{"formula": "Mg6Si4C4O7", "sg": "P-3m1", "case": "temperature: 300, grain: 20", "xc": "r²SCAN", "maximum directional lattice thermal conductivity at 300 K from the Boltzmann transport equation with r2SCAN [W m-1 K-1]": 36.08, "r2SCAN-BTE orientationally averaged lattice thermal conductivity at 300 K in the isotopically pure limit [W m-1 K-1]": 33.26, "Γ_4ph/Γ_total of heat-carrying phonons at 300 K (r2SCAN, BTE) [%]": 12.0, "phonon MFP at 50% of cumulative κL at 300 K from the Boltzmann transport equation with r2SCAN [nm]": 25.7, "lattice contribution to the thermal conductivity along a at 300 K (Boltzmann transport, r2SCAN functional) [W m-1 K-1]": 36.08, "lattice thermal cond. κ_latt ∥ b (T = 300 K, r2SCAN, Boltzmann eq.) [W m-1 K-1]": 36.08}
{"formula": "orthorhombic ZnGeN2", "sg": "Pna21", "case": "temperature: 300", "xc": "r2SCAN+rVV10", "maximum directional lattice thermal conductivity at 300 K from the Boltzmann transport equation with r2SCAN [W m-1 K-1]": 71.97, "r2SCAN-BTE orientationally averaged lattice thermal conductivity at 300 K in the isotopically pure limit [W m-1 K-1]": 74.37, "Γ_4ph/Γ_total of heat-carrying phonons at 300 K (r2SCAN, BTE) [%]": 4.0, "phonon MFP at 50% of cumulative κL at 300 K from the Boltzmann transport equation with r2SCAN [nm]": 474.6, "lattice contribution to the thermal conductivity along a at 300 K (Boltzmann transport, r2SCAN functional) [W m-1 K-1]": 66.51, "lattice thermal cond. κ_latt ∥ b (T = 300 K, r2SCAN, Boltzmann eq.) [W m-1 K-1]": 67.02}
{"formula": "Te2 W1", "sg": "P63/mmc, hexagonal", "case": "temperature: 300", "xc": "r2SCAN+rVV10", "maximum directional lattice thermal conductivity at 300 K from the Boltzmann transport equation with r2SCAN [W m-1 K-1]": 26.17, "r2SCAN-BTE orientationally averaged lattice thermal conductivity at 300 K in the isotopically pure limit [W m-1 K-1]": 18.75, "Γ_4ph/Γ_total of heat-carrying phonons at 300 K (r2SCAN, BTE) [%]": 3.6, "phonon MFP at 50% of cumulative κL at 300 K from the Boltzmann transport equation with r2SCAN [nm]": 121.2, "lattice contribution to the thermal conductivity along a at 300 K (Boltzmann transport, r2SCAN functional) [W m-1 K-1]": 26.17, "lattice thermal cond. κ_latt ∥ b (T = 300 K, r2SCAN, Boltzmann eq.) [W m-1 K-1]": 26.17}
{"formula": "Al2 As2 S1 Zn1", "sg": "Cmc21, orthorhombic", "case": "temperature: 300", "xc": "r²SCAN", "maximum directional lattice thermal conductivity at 300 K from the Boltzmann transport equation with r2SCAN [W m-1 K-1]": 19.47, "r2SCAN-BTE orientationally averaged lattice thermal conductivity at 300 K in the isotopically pure limit [W m-1 K-1]": 19.02, "Γ_4ph/Γ_total of heat-carrying phonons at 300 K (r2SCAN, BTE) [%]": 12.0, "phonon MFP at 50% of cumulative κL at 300 K from the Boltzmann transport equation with r2SCAN [nm]": 304.0, "lattice contribution to the thermal conductivity along a at 300 K (Boltzmann transport, r2SCAN functional) [W m-1 K-1]": 18.47, "lattice thermal cond. κ_latt ∥ b (T = 300 K, r2SCAN, Boltzmann eq.) [W m-1 K-1]": 17.79}
{"formula": "Ni1 Sn1 Th1", "sg": "P63mc, hexagonal", "case": "temperature: 300", "xc": "r²SCAN", "maximum directional lattice thermal conductivity at 300 K from the Boltzmann transport equation with r2SCAN [W m-1 K-1]": 2.39, "r2SCAN-BTE orientationally averaged lattice thermal conductivity at 300 K in the isotopically pure limit [W m-1 K-1]": 2.29, "Γ_4ph/Γ_total of heat-carrying phonons at 300 K (r2SCAN, BTE) [%]": 6.0, "phonon MFP at 50% of cumulative κL at 300 K from the Boltzmann transport equation with r2SCAN [nm]": 23.9, "lattice contribution to the thermal conductivity along a at 300 K (Boltzmann transport, r2SCAN functional) [W m-1 K-1]": 2.21, "lattice thermal cond. κ_latt ∥ b (T = 300 K, r2SCAN, Boltzmann eq.) [W m-1 K-1]": 2.21}
{"formula": "Al1 Lu1 O6 Te1", "sg": "P312, trigonal", "case": "temperature: 300", "xc": "r²SCAN", "maximum directional lattice thermal conductivity at 300 K from the Boltzmann transport equation with r2SCAN [W m-1 K-1]": 13.94, "r2SCAN-BTE orientationally averaged lattice thermal conductivity at 300 K in the isotopically pure limit [W m-1 K-1]": 13.22, "Γ_4ph/Γ_total of heat-carrying phonons at 300 K (r2SCAN, BTE) [%]": 3.1, "phonon MFP at 50% of cumulative κL at 300 K from the Boltzmann transport equation with r2SCAN [nm]": 62.5, "lattice contribution to the thermal conductivity along a at 300 K (Boltzmann transport, r2SCAN functional) [W m-1 K-1]": 13.94, "lattice thermal cond. κ_latt ∥ b (T = 300 K, r2SCAN, Boltzmann eq.) [W m-1 K-1]": 13.94}
{"formula": "DyInO3", "sg": "R-3", "case": "temperature: 300", "xc": "r²SCAN", "maximum directional lattice thermal conductivity at 300 K from the Boltzmann transport equation with r2SCAN [W m-1 K-1]": 9.92, "r2SCAN-BTE orientationally averaged lattice thermal conductivity at 300 K in the isotopically pure limit [W m-1 K-1]": 9.73, "Γ_4ph/Γ_total of heat-carrying phonons at 300 K (r2SCAN, BTE) [%]": 4.0, "phonon MFP at 50% of cumulative κL at 300 K from the Boltzmann transport equation with r2SCAN [nm]": 119.1, "lattice contribution to the thermal conductivity along a at 300 K (Boltzmann transport, r2SCAN functional) [W m-1 K-1]": 9.92, "lattice thermal cond. κ_latt ∥ b (T = 300 K, r2SCAN, Boltzmann eq.) [W m-1 K-1]": 9.92}
{"formula": "La2 O7 Pt2", "sg": "Fd-3m, cubic", "case": "temperature: 300", "xc": "r²SCAN", "maximum directional lattice thermal conductivity at 300 K from the Boltzmann transport equation with r2SCAN [W m-1 K-1]": 13.04, "r2SCAN-BTE orientationally averaged lattice thermal conductivity at 300 K in the isotopically pure limit [W m-1 K-1]": 13.09, "Γ_4ph/Γ_total of heat-carrying phonons at 300 K (r2SCAN, BTE) [%]": 5.3, "phonon MFP at 50% of cumulative κL at 300 K from the Boltzmann transport equation with r2SCAN [nm]": 151.8, "lattice contribution to the thermal conductivity along a at 300 K (Boltzmann transport, r2SCAN functional) [W m-1 K-1]": 13.04, "lattice thermal cond. κ_latt ∥ b (T = 300 K, r2SCAN, Boltzmann eq.) [W m-1 K-1]": 13.04}
{"formula": "ilmenite LiNbO3", "xc": "r²SCAN", "maximum directional lattice thermal conductivity at 300 K from the Boltzmann transport equation with r2SCAN [W m-1 K-1]": 3.21}
{"formula": "Al3 Cu1 Sb2 Te2", "sg": "Pmc21, orthorhombic", "xc": "r²SCAN", "maximum directional lattice thermal conductivity at 300 K from the Boltzmann transport equation with r2SCAN [W m-1 K-1]": 14.17}
{"formula": "CuAu-ordered GaAlAs2", "sg": "P-4m2", "case": "temperature: 300", "xc": "r²SCAN", "maximum directional lattice thermal conductivity at 300 K from the Boltzmann transport equation with r2SCAN [W m-1 K-1]": 45.67, "r2SCAN-BTE orientationally averaged lattice thermal conductivity at 300 K in the isotopically pure limit [W m-1 K-1]": 44.28, "Γ_4ph/Γ_total of heat-carrying phonons at 300 K (r2SCAN, BTE) [%]": 10.3, "phonon MFP at 50% of cumulative κL at 300 K from the Boltzmann transport equation with r2SCAN [nm]": 244.5, "lattice contribution to the thermal conductivity along a at 300 K (Boltzmann transport, r2SCAN functional) [W m-1 K-1]": 45.67, "lattice thermal cond. κ_latt ∥ b (T = 300 K, r2SCAN, Boltzmann eq.) [W m-1 K-1]": 45.67, "measured": "Al0.5Ga0.5As (alloy, F-43m): thermal conductivity 11 W/(m K) (alloy)"}
{"formula": "Mg2Al2S5", "sg": "P-3m1", "case": "temperature: 300", "xc": "r2SCAN+rVV10", "maximum directional lattice thermal conductivity at 300 K from the Boltzmann transport equation with r2SCAN [W m-1 K-1]": 15.39, "r2SCAN-BTE orientationally averaged lattice thermal conductivity at 300 K in the isotopically pure limit [W m-1 K-1]": 10.89, "Γ_4ph/Γ_total of heat-carrying phonons at 300 K (r2SCAN, BTE) [%]": 6.0, "phonon MFP at 50% of cumulative κL at 300 K from the Boltzmann transport equation with r2SCAN [nm]": 29.5, "lattice contribution to the thermal conductivity along a at 300 K (Boltzmann transport, r2SCAN functional) [W m-1 K-1]": 15.39, "lattice thermal cond. κ_latt ∥ b (T = 300 K, r2SCAN, Boltzmann eq.) [W m-1 K-1]": 15.39}